Simulation summary

According to LAK on r2SCAN geometries, an In atom (with a share of the trapped electrons; neighbours O at 2.08, 2.16 and 2.22 Å; nearest metal In at 2.86 Å; 2.65 Å from the defect) at interstitial H (charge -1; as a hydroxyl; nearest metals Zn at 2.4 Å, In at 2.6 Å, In at 3.0 Å, Ga at 3.2 Å and Ga at 3.2 Å) in reduced-density amorphous InGaZnO4 (ρ = 5.24 g cm⁻³) (remark: such values missed their lab check, which had only other elements; a learned potential made the glass; metals trap two of the electrons, and in HSE06 such forms are almost never as stable as charge +1; includes a lasting rearrangement of the glass) has a ¹¹⁵In quadrupole coupling C_Q (eQV_zz/h) of -379 MHz and an EFG asymmetry parameter η of 0.54.
At the HSE06 on r2SCAN geometries level, an In atom (bonded to 5 O; to 6 O without the defect; 2.47 Å from the defect) at an O vacancy (charge +2; the missing O was bonded to 4 In; nearest metals In at 2.3 Å, In at 2.5 Å, In at 2.5 Å, In at 2.6 Å and In at 3.1 Å) in amorphous-phase In2O3 (remark: such values missed their lab check, which had only other elements; a learned potential made the glass) shows a ¹¹⁵In quadrupole coupling C_Q (eQV_zz/h) of 240 MHz.
At the r²SCAN level, an In atom (bonded to 6 O at 2.09 to 2.47 Å) in In-Ga-Zn oxide (amorphous, 10:1:1 metal atomic ratio) (quenched structure 2, no defects) (remark: such values missed their lab check, which had only other elements; a learned potential made the glass) shows a ¹¹⁵In quadrupole coupling C_Q (eQV_zz/h) of -182 MHz and an EFG asymmetry parameter η of 0.75.
According to HSE06 on r2SCAN geometries, an In atom (with a share of the trapped electrons; neighbours O at 2.07, 2.17, 2.26 and 2.37 Å; nearest metal Ga at 2.65 Å; 1.45 Å from the defect) at an O vacancy (charge 0; the missing O was bonded to 1 In and 3 Ga; nearest metals In at 1.5 Å, Ga at 1.6 Å, Ga at 2.7 Å, Ga at 2.7 Å and Ga at 3.1 Å) in non-crystalline In-Ga oxide of metal composition In:Ga = 1:1 (remark: such values missed their lab check, which had only other elements; a learned potential made the glass; includes a lasting rearrangement of the glass) has a ¹¹⁵In quadrupole coupling C_Q (eQV_zz/h) of -432 MHz and an EFG asymmetry parameter η of 0.72.
At the LAK on r2SCAN geometries level, an In atom (bonded to 5 O; to 6 O without the defect; 2.60 Å from the defect) at an O vacancy (charge +2; the missing O was bonded to 4 In; nearest metals In at 2.3 Å, In at 2.3 Å, In at 2.6 Å, In at 2.6 Å and In at 3.3 Å) in amorphous In-Ga-Zn oxide (In:Ga:Zn = 4:2:3) (remark: such values missed their lab check, which had only other elements; a learned potential made the glass) shows a ¹¹⁵In quadrupole coupling C_Q (eQV_zz/h) of -254 MHz.
According to LAK on r2SCAN geometries, an In atom (bonded to 6 O; 3.94 Å from the defect) at interstitial H (charge +1; as a hydroxyl; nearest metals Ga at 2.4 Å, Ga at 2.5 Å, Ga at 2.6 Å, Ga at 2.6 Å and In at 2.7 Å) in In-Ga-Zn oxide (amorphous, 1:4:1 metal atomic ratio) (remark: such values missed their lab check, which had only other elements; a learned potential made the glass; the sign means little, as η is near 1) has a ¹¹⁵In quadrupole coupling C_Q (eQV_zz/h) of 176 MHz.